Computed values

Calculations on the reaction [C2H3O2]* + MoF6 → F* + [C2H3O2]MoF5 at a full inhibitor layer of acetic acid (bound by AcOH + OH* → C2H3O2* + H2O; 3.4 per nm²), less one molecule per cell, on amorphous SiO2 with 4.1 OH/nm² (10 Pa gas pressure, 1.45 nm² cell) with transition-state theory on r2SCAN+rVV10 (remark: not checked against measurements; one patch of a glass that a learned potential made; the slab has a lower form; with estimated vibrations) yield a Arrhenius activation energy of desorption of the gaseous product (400 °C) of 0.90 eV, a log10 of the prefactor of desorption of the gaseous product in s⁻¹ (400 °C) of 19.0 and a log10 of the rate constant of desorption of the gaseous product in s⁻¹ (400 °C) of 12.3. With transition-state theory on ωB97M-V//r2SCAN+rVV10, we obtain for the reaction O-H* + MoO2Cl2 → O-MoO2Cl* + HCl on hydroxyl-covered (-111) face of monoclinic-phase HfO2 with 2.3 singly coordinated and 2.3 bridging OH species per nm² (10 Pa gas pressure, 1.31 nm² cell) (remark: not checked against measurements; with estimated vibrations) a Arrhenius activation energy of desorption of the gaseous product (250 °C) of 0.25 eV and a log10 of the rate constant of desorption of the gaseous product in s⁻¹ (250 °C) of 12.6.